DFT results

Within PBEsol on rescaled r²SCAN geometries, Cl bound to the Al vacancy in intermetallic NbAl3 (I4/mmm) (the lowest of the inequivalent Al sites, Cl next to 4 Nb and 8 Al, including the vacancy's formation, Cl taken from Cl2 gas, removed Al referred to the pure element) (remark: not checked against measurements) is found to have a solution energy (without zero-point energy) of 2.64 eV and a solution energy (with zero-point energy from r2SCAN) of 2.65 eV.
Within r2SCAN, ruthenium interstitial in amorphous Sc2O3 (charge +2, Fermi level at mid-gap, mean over cells' lowest sites) (remark: not checked against measurements; a learned potential made the glass; the glass settled further in some cells) is found to have a solution energy (against bulk Ru) of 2.61 eV and a solution energy (against a free Ru atom) of -3.66 eV.